Simulation summary

TiCrN in P4/nmm was studied in DFT-PBEsol, where its mean atomic volume equals 10 Å3/atom.
Within SevenNet-0+D3(BJ) (machine-learned potential), Al3PAs2 in I-4m2 (on the lattice of Ga3PAs2) (remark: without LO-TO splitting) is found to have a highest Γ-point phonon frequency of 407 cm⁻¹.